bare Ru(0001) versus methylated amorphous SiO2 (a model of SiOCH), with 2.8 Si-CH3 and 1.4 OH per nm², initial uptake of (benzene)(1,3-cyclohexadiene)ruthenium after the inhibitor acetylacetone (enol) (100 Pa; a layer with a one-molecule gap in each cell wherever it stays), precursor at 10 Pa
functional: transition-state theory on optB88-vdW//r2SCAN+rVV10 (no better than guessing on published processes)
remark: r2SCAN+rVV10 missed its lab check on sticking probabilities; first steps on ideal surfaces, not a film's selectivity; one patch of a glass that a learned potential made; the limits are for a further step that takes 1 s or no time; the slab may have a lower form; this approach missed its lab check on selectivity; uptake on Ru(0001) is rough; uptake on SiOCH may be too low
lower limit of log10 of the uptake rate on Ru(0001) over that on SiOCH (150 °C): 7.0
lower limit of log10 of the uptake rate on Ru(0001) over that on SiOCH (250 °C): 3.9
lower limit of log10 of the uptake rate on Ru(0001) over that on SiOCH (350 °C): 2.9
upper limit of log10 of the uptake rate on Ru(0001) over that on SiOCH (150 °C): 9.7
upper limit of log10 of the uptake rate on Ru(0001) over that on SiOCH (250 °C): 11.8
upper limit of log10 of the uptake rate on Ru(0001) over that on SiOCH (350 °C): 13.1